Simulation summary

Compound  Symmetry  Theory  avg. NN distance at the Mg site (9 neighbors) [Å]
Ir4Mg4AlB  C2/m  r2SCAN meta-GGA  2.856